Calculations on a gold-on-nickel substitution in monoclinic Ca₃PtPd₂Ni₆ (C2/m) (sublattice concentration 1/18) with r²SCAN yield an a-axis lattice constant of 8.792 Å, a unit-cell parameter b of 5.033 Å, a lattice constant c of 9.045 Å, an average nearest-neighbor distance at the 7-coordinate dopant site of 2.659 Å and a relative change in volume per atom of 1.564 %.

Calculations on Cd substituting for In (site 2 of 3) in In5Ga2Sb7 (F222) (20% Cd) with r²SCAN yield an a-axis lattice constant of 3.168 Å, a unit-cell parameter b of 8.113 Å, a lattice constant c of 56.99 Å, an average nearest-neighbor distance at the 6-coordinate dopant site of 3.044 Å and a relative change in volume per atom of -0.976 %.

Calculations on a copper-on-magnesium substitution (10-fold site) in monoclinic BaMg₉Al₃ (C2/m) (sublattice concentration 1/36) with r²SCAN yield an a-axis lattice constant of 5.704 Å, a unit-cell parameter b of 14.40 Å, a lattice constant c of 7.740 Å, an average nearest-neighbor distance at the 10-coordinate dopant site of 2.897 Å and a relative change in volume per atom of -1.694 %.

Calculations on monoclinic MgZn₂Ga₂O₆ (Cm) with PBEsol yield an a-axis lattice constant of 5.559 Å, a unit-cell parameter b of 3.210 Å, a lattice constant c of 13.83 Å, a volumetric mass density of 5.304 g cm⁻³, an average nearest-neighbor distance of 1.952 Å and an average distance from Ga to its 5 nearest neighbors of 1.993 Å.